Simulation summary

When the triclinic BiZrO4(01-1) surface [P-1] is calculated with HSE06, as a correction to r²SCAN+rVV10 (remark: about 0.4 eV less on a face of like energy), the ionisation energy by HSE06 at the most stable face is 6.65 eV and the electron affinity by HSE06 is 4.55 eV.